Computed values

Within HSE06, interstitial Mn in MgO (space group Fm-3m) (with the pure elements as reservoirs) (remark: a lower state may be missing; a hybrid suits this metal reservoir poorly; not checked against measurements) is found to have a formation energy for E$_{F}$ in the middle of the band gap of 7.69 eV, a most stable charge state with the Fermi level at midgap of 1 e, a formation energy in the +3 charge state with the Fermi level at the valence band maximum of -0.66 eV, a formation energy in the +2 charge state with the Fermi level at the valence band maximum of 1.18 eV, a formation energy in the +1 charge state with the Fermi level at the valence band maximum of 4.42 eV and a formation energy in the 0 charge state with the Fermi level at the valence band maximum of 10.10 eV.

C on the N site in monoclinic ScAl$_{7}$N$_{8}$ (space group Cm) (ordered alloy, Wyckoff 4b, NN: 3 Al + 1 Sc, d$_{avg}$ = 1.91 Å, Δμ$_{i}$ = 0 vs. pure elements) was studied in r2SCAN with HSE06 band edges (remark: not checked against measurements), where its formation energy for E$_{F}$ in the middle of the band gap equals 4.49 eV and its most stable charge state with the Fermi level at midgap equals -1 e.

Ge on the Si site in beta-Si$_{3}$N$_{4}$ (space group P6$_{3}$/m) (chemical potentials referenced to the elemental phases) was studied in HSE06 (remark: not checked against measurements), where its formation energy for E$_{F}$ in the middle of the band gap equals 2.60 eV, its most stable charge state with the Fermi level at midgap equals 0.00 e, its formation energy in the 0 charge state with the Fermi level at the valence band maximum equals 2.60 eV and its formation energy in the -2 charge state with the Fermi level at the valence band maximum equals 12.08 eV.

Within HSE06, Cd on the C site in 3C-SiC (chemical potentials referenced to the elemental phases) (remark: a lower state may be missing; not checked against measurements) is found to have a formation energy for E$_{F}$ in the middle of the band gap of 8.92 eV, a most stable charge state with the Fermi level at midgap of 2 e, a formation energy in the +2 charge state with the Fermi level at the valence band maximum of 6.70 eV and a formation energy in the +1 charge state with the Fermi level at the valence band maximum of 8.01 eV.

Sb on the Ga site in monoclinic Ga$_{2}$O$_{3}$ (4i Wyckoff site, 6 O neighbours, mean distance 2.00 Å, chemical potentials set to the elemental phases) was studied in rev-vdW-DF2 with HSE06 band edges (remark: not checked against measurements), where its formation energy for E$_{F}$ in the middle of the band gap equals 1.26 eV and its most stable charge state with the Fermi level at midgap equals 2 e.

Within r2SCAN with HSE06 band edges, interstitial C in Ta3N5 (space group Cmcm) (in the growth that favours it most, with chemical potentials relative to the elements of 0 eV for C) (remark: a lower state may be missing; not checked against measurements) is found to have a formation energy for E$_{F}$ in the middle of the band gap of 0.82 eV.

F on N's site in YAl3N4 (space group Cm) (an ordered alloy, on the 2a site with 4 Al neighbours at a mean 2.02 Å, with the pure elements as reservoirs) was studied in HSE06 (remark: not checked against measurements), where its formation energy for E$_{F}$ in the middle of the band gap equals -2.99 eV, its most stable charge state with the Fermi level at midgap equals 2 e and its formation energy in the +2 charge state with the Fermi level at the valence band maximum equals -6.73 eV.

Rh on the Si site in zinc-blende GeSi (space group F-43m) (chemical potentials referenced to the elemental phases) was studied in rev-vdW-DF2 with HSE06 band edges (remark: not checked against measurements), where its formation energy for E$_{F}$ in the middle of the band gap equals 0.90 eV and its most stable charge state with the Fermi level at midgap equals 0.00 e.